{"compound": "amorphous SiO₂ film surface with an areal OH density of 4.1/nm²", "system": "reaction O-H* + RuO4 → O-RuO3(OH)* at a full inhibitor layer of butyltrihydroxysilane (bound by Si(nBu)(OH)3 + H* → SiC4H11O2* + H2O; 2.8 per nm²), 1.45 nm² cell", "method": "r²SCAN+rVV10", "remark": "not checked against measurements; one patch of a glass that a learned potential made; the slab has a lower form", "transition-state energy (relative to the separated reactants) [eV]": 0.98, "activation barrier (from the adsorbed state) [eV]": 1.45, "shift of the transition-state energy by the inhibitor (inhibited less uninhibited surface, each at its best site) [eV]": 0.34, "reaction energy (from the separated reactants to the adsorbed products) [eV]": 0.77}
{"compound": "ZnInGaO₄", "space_group": "R3m", "system": "oxygen vacancies, ordered model, (1 Ga + 3 In)-coordinated O site, neutral", "method": "PBEsol (partly with r²SCAN force constants) + T-matrix", "remark": "not checked against measurements; the real, disordered material conducts heat much less well; a lower structure may have been missed; this charge state may not be the stable one", "resonant phonon-scattering frequency [THz]": 2.0}
{"compound": "formation of Ti(N(CH₃)₂)2Cl* and Al(CH₃)₂Cl₂* from Ti(N(CH₃)₂)2Cl₂* and Al(CH₃)₂Cl* on the Al termination of γ-TiAl(110)", "method": "optB88-vdW//rev-vdW-DF2", "remark": "this method puts whole depositions too far uphill", "reaction energy (each species adsorbed separately) [eV]": 0.15}
{"compound": "polar orthorhombic (Pca21) Hf0.5Zr0.5O2 with Al on 6.25% of the cation sites, compensating vacancies on 1.56% of the O sites and uncompensated vacancies on 1.56% of the O sites", "system": "stress-free, one quasi-random Hf15Zr15Al2O62 cell", "method": "LDA", "remark": "not checked against measurements", "Hill bulk modulus [GPa]": 220, "Hill shear modulus [GPa]": 99}
{"compound": "gas-phase dissociative ionization e⁻ + AlMe2(SMe) → AlMe(SMe)⁺ + CH3 + 2 e⁻", "method": "r²SCAN-D4//ωB97X-D3(BJ)", "remark": "not checked against measurements", "thermochemical threshold energy at 0 K [eV]": 9.82}
{"compound": "Ru", "space_group": "P6₃/mmc", "system": "suspended (112̄0)-oriented film, 1.76 nm in thickness,, 13 atomic layers, 300 K, current along [0001], by projection on atomic spheres", "method": "r²SCAN", "remark": "magnetic here, unlike the bulk, perhaps spuriously; functionals differ widely on its moments", "share of the ballistic conductance (layer 1 from the top) [%]": 9.4, "share of the ballistic conductance (layer 2 from the top) [%]": 7.5, "share of the ballistic conductance (layer 3 from the top) [%]": 7.4, "share of the ballistic conductance (layer 4 from the top) [%]": 7.2, "share of the ballistic conductance (layer 5 from the top) [%]": 7.5, "share of the ballistic conductance (layer 6 from the top) [%]": 7.5}
{"compound": "near-interface oxygen vacancy in a-HfO₂/a-InGaZnO₄", "system": "0.7 Å into the amorphous HfO2 from interface 2, total charge +2, reaction: H in the O vacancy + H on a nearby anion → the vacancy + H2", "method": "HSE06 + transition-state theory with a kT/h prefactor", "remark": "one path at one site in one model; the reactants have a lower arrangement; not checked against measurements", "log10 of the zero-point-corrected forward rate per second (at 125 °C)": 8.3, "log10 of the zero-point-corrected forward rate per second (at 400 °C)": 10.4}
{"compound": "fragmentation of the adsorbed aluminum amidinate Al(Me-amd)(C₂H₅) into Al(Me-amd)* + C₂H₅* on IrAl(110) terminated by a layer of aluminum and iridium atoms", "system": "Me-amd: N,N'-dimethylacetamidinate", "method": "harmonic transition-state theory on optB88-vdW//rev-vdW-DF2", "remark": "the same calculation in rev-vdW-DF2 missed its lab check on barriers; an earlier saddle may be higher", "log10 of the forward rate constant in s⁻¹ (200 °C)": 10.4, "log10 of the forward rate constant in s⁻¹ (300 °C)": 11.2, "log10 of the forward rate constant in s⁻¹ (400 °C)": 11.7, "log10 of the backward rate constant in s⁻¹ (300 °C, per site at unit coverages)": 6.3}
{"compound": "amorphous In-Ga-Zn oxide (In:Ga:Zn = 1:4:1)", "system": "O atom (bonded to 2 Ga and 1 Zn; 2.85 Å from the defect) at an O vacancy holding two H (charge 0; as two H on metals; the missing O was bonded to 3 Ga; nearest metals Ga at 1.8 Å, Ga at 2.0 Å, Ga at 2.4 Å, Ga at 2.8 Å and Zn at 3.2 Å)", "method": "r²SCAN", "remark": "not checked against measurements; a learned potential made the glass; with the core hole its sign may differ", "initial-state O 1s binding-energy shift (relative to its element's mean in the defect-free film) [eV]": -0.08, "initial-state O 1s binding-energy shift (relative to the same atom without the defect) [eV]": -0.06}
{"compound": "clean MgO(100) surface", "system": "reaction Mg* + Htfac(g) → Mg(tfac)* + H* (on O) (tfac = trifluoroacetylacetonate) at a top Mg atom (originally bonded to 5 O), 1.41 nm² cell", "method": "r²SCAN+rVV10", "remark": "not checked against measurements", "reaction energy of the ligand's uptake [eV]": -1.79}
{"compound": "gas-phase reaction HfCpCl3 + Si(OH)(NH2)3 → Hf(OSi(NH2)3)Cl3 + CpH", "system": "second reactant: a molecular model of a silanol on nitride; surface modeled: silicon nitride", "method": "transition-state theory with Eckart tunneling on PBE0-D3(BJ)//ωB97X-D3(BJ)", "remark": "not checked against measurements; another of the model's groups binds in the highest saddle, which may lie too low", "log10 of the rate constant in cm³ molecule⁻¹ s⁻¹ (100 °C, high-pressure limit)": -18.9, "log10 of the rate constant in cm³ molecule⁻¹ s⁻¹ (200 °C, high-pressure limit)": -18.6, "log10 of the rate constant in cm³ molecule⁻¹ s⁻¹ (300 °C, high-pressure limit)": -18.4, "log10 of the rate constant in cm³ molecule⁻¹ s⁻¹ (400 °C, high-pressure limit)": -18.2}
{"compound": "Sr₂TiO₄:La,Al (RP structure, 1 La_Sr and 1 Al_Ti per 4 f.u.)", "system": "lowest arrangement found, stress-free, space group Pmm2, the ideal Ruddlesden-Popper cell's axes a ≤ b", "method": "GGA-PBEsol", "remark": "not checked against measurements; includes local shifts around the defects", "mean polar displacement of Ti along a [Å]": 0.000, "mean polar displacement of Ti along b [Å]": 0.000, "mean polar displacement of Ti along c [Å]": 0.007, "ionic polarization from formal charges [μC/cm²]": 0.9}
{"compound": "the reaction hfac* + HI* → Hhfac* + I* on Rh(111)", "system": "Hhfac: hexafluoroacetylacetone (enol), hfac: hexafluoroacetylacetonate", "method": "harmonic transition-state theory on r²SCAN+rVV10//rev-vdW-DF2", "remark": "the same calculation in rev-vdW-DF2 missed its lab check on barriers; a lower minimum lies just before the saddle; the slab's lower magnetic state isn't used", "log10 of the forward rate constant in s⁻¹ (200 °C, per site at unit coverages)": 13.0, "log10 of the forward rate constant in s⁻¹ (300 °C, per site at unit coverages)": 12.9, "log10 of the forward rate constant in s⁻¹ (400 °C, per site at unit coverages)": 12.7}
{"compound": "reaction Ti(CH3CH(CH3)O)3(NH3)* → Ti(CH3CH(CH3)O)2(NH3)* + CH3CH(CH3)O* on N/Ti-terminated TiN(100)", "method": "harmonic transition-state theory on RPBE//rev-vdW-DF2", "log10 of the forward rate constant in s⁻¹ (200 °C)": 0.2, "log10 of the forward rate constant in s⁻¹ (300 °C)": 2.5, "log10 of the forward rate constant in s⁻¹ (400 °C)": 4.0, "log10 of the backward rate constant in s⁻¹ (300 °C, per site at unit coverages)": 2.4}
{"compound": "a-GaZnO (Ga:Zn = 1:2)", "system": "O atom (bonded to 1 Ga and 2 Zn at 1.81 to 1.88 Å), defect-free, quenched sample 1", "method": "LAK on r²SCAN geometries", "remark": "such values missed their lab check; a learned potential made the glass", "quadrupole coupling C_Q of ¹⁷O [MHz]": 4.09}
{"compound": "Si(110), with one H on each top Si atom", "system": "recoil ejection of H from the surface, kick along the outward normal to the H atom, which has 1 H-Si bond to the surface and is outermost, 1.25 nm² cell at 0 K", "method": "RPBE on r²SCAN geometries", "remark": "the same calculation in r2SCAN missed its lab check on differences between elements' cohesive energies", "frozen-atom removal energy (to take neutral H far away with every atom frozen) [eV]": 3.33}
{"compound": "exit-channel complex of the gas-phase RuF₅ + SiCl₃ → RuF₄ + SiCl₃F abstraction", "system": "quintet", "method": "ωB97X-D3(BJ)", "entropy at 298 K and 1 bar relative to the separated reactants [J/(mol K)]": -153.1, "Ru-Cl distance (additional bond between the two reactants) [Å]": 2.71, "Ru-Cl Mayer bond order (additional bond between the two reactants)": 0.35, "total Hirshfeld charge on the first reactant's atoms [e]": -0.34, "net spin population on the first reactant's atoms": 3.88}
{"compound": "neutral P atom interacting with a neutral Hg atom in vacuum", "system": "lowest electronic state found, relative to the separate atoms", "method": "scalar-relativistic Hartree-Fock", "remark": "not checked against measurements", "interaction energy (1.2 Å apart) [eV]": 58.83, "interaction energy (1.3 Å apart) [eV]": 39.19, "interaction energy (1.4 Å apart) [eV]": 26.42, "interaction energy (1.5 Å apart) [eV]": 17.95, "interaction energy (1.6 Å apart) [eV]": 12.29, "interaction energy (1.8 Å apart) [eV]": 5.979}
{"compound": "Al at the Σ3 (112) coherent twin (symmetric tilt about [11̄0]) in bcc Mo", "system": "substituting for Mo, 2.74 solute atoms per nm²", "method": "r²SCAN", "remark": "the solute's site lies off the boundary plane", "shortest Al-Mo distance [Å]": 2.70, "Bader charge of the Al solute [e]": 1.01, "expansion normal to the boundary, relative to the clean one [Å]": -0.03}
{"compound": "[RuOF₄(H₂O)] in water", "system": "octahedral, triplet", "method": "B3LYP-D4/C-PCM with 12 explicit outer waters", "remark": "spin-contaminated", "mean bond length from Ru to F [Å]": 1.893, "mean bond length from Ru to oxo [Å]": 1.693, "mean bond length from Ru to water [Å]": 1.989, "number of hydrogen bonds donated to the outer waters": 2, "number of hydrogen bonds accepted from the outer waters": 2}
{"compound": "porous organosilicate glass (SiCOH) with a CH3:Si ratio of 2:3 (Si₂₇C₁₈O₄₅H₅₄ model)", "system": "one CH4 molecule", "method": "transition-state theory on PBE0-D3(BJ) on r²SCAN+rVV10 geometries", "remark": "not checked against measurements; the glass is a bond-switching model; uncertain by an order of magnitude or more; a real film may be far more permeable; in some cells a lower path may be missing, or the top is approximate, as no saddle converged, or one of the path's saddles is unconfirmed, so the barrier may be too low, or the gas only turns or shifts at the saddle, or what the saddle joins is unconfirmed", "log10 of the permeability in mol/(m s Pa) (dilute gas, 25 °C, median over 5 cells)": -11.6, "log10 of the permeability in mol/(m s Pa) (dilute gas, 200 °C, median over 5 cells)": -12.0, "log10 of the permeability in mol/(m s Pa) (dilute gas, 400 °C, median over 5 cells)": -12.2}
{"compound": "unsupported 8-cation-layer (001) slab cleaved from ferroelectric o-HfO₂ (Pca21)", "system": "polar axis c, with 1 × (F⁻ added on the positive face and O replaced by F on the negative face) per 26 Å² cell", "method": "r²SCAN+rVV10", "remark": "not checked against measurements; the k-mesh can miss a band edge", "ionisation energy (polarization's positive face) [eV]": 6.61, "ionisation energy (polarization's negative face) [eV]": 7.38, "electron affinity (polarization's positive face) [eV]": 2.42, "electron affinity (polarization's negative face) [eV]": 3.18, "calculated band gap (counting any surface states) [eV]": 4.19}
{"compound": "bare Pt(110) following chlorine adsorption, 13.8 × 10¹⁴ cm⁻² Cl added", "system": "reaction Cl(g) → Cl(surface), 0.87 nm² cell", "method": "r²SCAN+rVV10", "remark": "this method missed its lab check; a rebuilt layer, which a real surface needn't reach; its electronic state is in doubt; r2SCAN+rVV10's magnetism here may be an artefact", "mean reaction energy (from zero up to this coverage) [eV]": -2.73}
{"compound": "gas-phase dissociation SnMe(NMe2) → Sn(NMe2) + CH3", "method": "ωB97M-V//ωB97X-D3(BJ)", "remark": "not checked against measurements", "bond dissociation energy at 0 K [eV]": 2.47}